vdW-DF3-opt1 predicts that rhombohedral Nb₆Mo₆Pb₂SiGe (space group R3, no. 146) (remark: doubtful: it includes the strain energy of another functional's geometry) has a formation energy referenced to the R3 phases of Nb₃Mo₃PbGe and Nb₃Mo₃PbSi of -0.727 meV atom⁻¹.